Simulation summary

At the r2SCAN level, Sc3InSi4O14 [R-3m] (remark: doubtful: the cell and its end members may not have kept one structure) shows a mixing energy relative to In2Si2O7 and Sc2Si2O7 in the Fd-3m structure of 8.5 meV/atom.
At the rSCAN level, ScIn3Si4O14 [R-3m] (remark: doubtful: the cell and its end members may not have kept one structure) shows a mixing energy relative to In2Si2O7 and Sc2Si2O7 in the Fd-3m structure of 7.198 meV/atom.
According to HSE06, ScInSi2O7 [Imma] (remark: doubtful: it includes the strain energy of another functional's geometry) has a mixing energy relative to In2Si2O7 and Sc2Si2O7 in the Fd-3m structure of 9.503 meV/atom.